DFT results

[LDA] layered hexagonal aluminum nitride, (112̄0) face, 8.3 Å film: electron affinity = 2.9 eV [lab value: AlN (P63mc): electron affinity 1.9 eV]
[r2SCAN+D3(BJ)-ATM] KO₃Cl phase II: hole conductivity effective mass (directional harmonic mean) = 2.366 m_0, highest zone-center phonon frequency of the computed cell = 972.7 1/cm
[MACE-MPA-0+D3(BJ) (machine-learned potential)] CsGaS2-mC16 in C2/c, (001) surface, 5.5 Å film: γ_surf = 0.5 J/m^2
[PBEsol] Cr-Ga compound Cr₃Ga in #223: cell length a = 4.545 angstrom [lab value: a = 4.645 Å (Cr3Si type)]
[r2SCAN] titanium molybdenum nitride Ti₃MoN₂ in #44, (010) face, 4.1 Å film: γ_surf = 1.9 J/m^2
[PBEsol+D3] SnPb₂CGe₂ in #5 (remark: doubtful: it includes the strain energy of another functional's geometry): energy of mixing ΔE_mix (reference states: Sn₃CGe₂ and Pb₃CGe₂, both in space group I4̄m2) = -1.986 meV atom⁻¹
[PBE] Ag-Ni-Sn compound Ag₂Ni₃Sn₂ in #12, (001) face, 14.9 Å film: calculated band gap = 0.0 eV
[LDA] NaTl-type LiZn, (111) face, 14.0 Å film: work function φ = 3.1 eV
[PBEsol] Fe-Ni compound Fe₅Ni₃ in #21, zinc replacing iron (site 3 of 4), under +2% of biaxial strain in the (001) plane ({110} on the underlying cubic axes), 5% Zn: cell length a = 5.027 angstrom, b-axis length = 7.319 angstrom, lattice parameter c = 4.896 angstrom, average of the 12 shortest interatomic distances from the doping site = 2.529 angstrom, volume change per atom = 0.449 %
[HSE06@PBE] ordered Hf₀.₅Zr₀.₅O₂ in #59, (100) face, 5.4 Å film: calculated min. direct gap = 4.327 eV
[PBEsol] ordered FeGe₀.₅Si₀.₅ in #187: net spin moment = 0.6 μB/atom [lab value: FeGe0.5Si0.5 (alloy, P213): saturation moment per atom 0.1 μB (polycrystal, spontaneous moment)]
[LDA] MoSTe, 2D sheet (remark: doubtful): VBM depth below vacuum = 4.7 eV
[PBEsol] Na₂SbPN₄ in #82: static k value = 11
[rev-vdW-DF2] chromium rhenium oxide CrReO₆ in #11: mean interatomic distance between rhenium and its 4 nearest neighbouring atoms = 1.863 angstrom
[SevenNet-l3i5 (machine-learned potential)] ordered Mg₀.₂₅Zn₀.₇₅O in #156, neutral zinc interstitial, 32-atom cell, from the pure elements: ΔEf = 3.4 eV
[PBE] CrB-type SrSi in Cmcm, (001) surface, 16.2 Å film: γ_surf = 0.6 J/m^2